Relaxed structures from a DFT study of the aqueous cleavage of the Si-N bond of Si(NH2)3-NH2 (a cluster model of silicon nitride) by HF2⁻; no further explicit waters

They can include metastable forms and fragments. Learned potentials proposed many of the starting structures.

The reactants' complex (2 F, 9 H, 4 N and 1 Si atoms, charge -1, singlet), relaxed in B3LYP-D4 in a continuum of water:
16
pbc="F F F"
N -0.284 1.33 -0.243
Si 0.403 0.021 0.631
N 2.049 0.498 0.86
N -0.076 -0.391 2.24
N -0.05 -1.352 -0.295
F -2.481 0.634 -2.23
F -0.973 -0.814 -3.155
H -0.115 2.295 0.027
H -1.142 1.223 -0.785
H 2.66 -0.063 1.45
H 2.57 0.883 0.075
H -0.996 -0.795 2.397
H 0.182 0.216 3.015
H 0.161 -2.296 0.018
H -0.179 -1.298 -1.305
H -1.729 -0.091 -2.698

The products' complex (2 F, 9 H, 4 N and 1 Si atoms, charge -1, singlet), relaxed in B3LYP-D4 in a continuum of water:
16
pbc="F F F"
N 1.056 -1.357 -0.115
Si 0.894 0.359 0.191
N 2.35 1.305 0.414
N -0.707 1.078 0.263
N -2.611 -1.418 -0.36
F 0.835 0.04 1.919
F 0.956 0.667 -1.54
H -2.103 -2.067 -0.964
H 0.747 -2.004 0.606
H 2.613 1.972 -0.307
H 2.553 1.676 1.338
H -0.972 1.727 -0.475
H -1.04 1.414 1.163
H -1.981 -0.621 -0.185
H -3.394 -1.063 -0.913
H 0.802 -1.706 -1.036

An intermediate (2 F, 9 H, 4 N and 1 Si atoms, charge -1, singlet), relaxed in B3LYP-D4 in a continuum of water:
16
pbc="F F F"
N 0.913 -0.818 0.533
Si -0.365 0.591 -0.038
N -1.675 -0.452 0.466
N 0.32 0.517 -1.646
N 0.333 1.662 1.153
F -1.487 1.829 -0.519
F 0.628 -3.112 -0.738
H 1.884 -0.526 0.392
H 0.82 -1.017 1.532
H -2.609 -0.235 0.127
H -1.545 -1.459 0.507
H 0.793 -0.325 -1.966
H -0.215 0.925 -2.409
H 1.269 1.507 1.519
H 0.146 2.657 1.072
H 0.79 -1.743 0.016

An intermediate (2 F, 9 H, 4 N and 1 Si atoms, charge -1, singlet), relaxed in B3LYP-D4 in a continuum of water:
16
pbc="F F F"
N 1.367 0.355 -1.101
Si 0.522 0.157 0.414
N 0.711 -1.321 1.33
N -0.589 1.387 0.972
N -0.982 -0.683 -0.576
F 1.836 0.897 1.281
F -2.085 0.851 -2.418
H 1.117 -0.184 -1.926
H -1.743 -0.944 0.057
H -0.05 -1.99 1.416
H 1.251 -1.289 2.191
H -0.193 2.242 1.354
H -1.431 1.6 0.444
H -0.692 -1.549 -1.038
H -1.408 -0.055 -1.324
H 2.368 0.528 -1.078
